Calculations on Ge7Si (P3m1) (-2.25% uniaxial strain along [11-20]) with DFT-r2SCAN yield a cell volume per atom of 22.2 Å3/atom.